First-principles data

## InTi2HfB (P4/mmm, No. 123)
DFT (r2SCAN) results
volume: 17.2 Å³/atom

## NpNdO2I2 (P4mm, No. 99)
r²SCAN+rVV10 results
volume: 25.1 Å³/atom

## ZnCdS2 (Cm, No. 8)
DFT (r2SCAN) results
volume: 22.3 Å³/atom

## PaYLiSe4 (Imma, No. 74)
r²SCAN+rVV10 results
volume: 28.5 Å³/atom

## VU2Ba3S9 (P-3m1, No. 164)
r²SCAN+rVV10 results
volume: 25.5 Å³/atom

## YCe3Na4S8 (R-3m, No. 166)
DFT (r2SCAN) results
volume: 24.4 Å³/atom

## AlIrCoCr (F-43m, No. 216)
DFT (r2SCAN) results
volume: 12.7 Å³/atom

## La8As5S3 (R-3m, No. 166)
r²SCAN+rVV10 results
volume: 27.9 Å³/atom

## BiSe2 (P1, No. 1)
r²SCAN+rVV10 results
volume: 30.5 Å³/atom

## TlAgF4 (Cmmm)
DFT (r2SCAN) results
volume: 16.7 Å³/atom

## Ir4RhLa2B4 (Fmmm, No. 69)
DFT (r2SCAN) results
volume: 14.5 Å³/atom

## Rb2Ag2SrBr6 (C2/m)
r²SCAN+rVV10 results
volume: 35.3 Å³/atom